Calculated properties

B4C (010) [Cm]/Zn2SiO4 (11-20) [R-3] junction
functional: r2SCAN+rVV10 with HSE06 band edges
band offset VBM(B4C) − VBM(Zn2SiO4): 1.94 eV
band offset CBM(B4C) − CBM(Zn2SiO4): 0.87 eV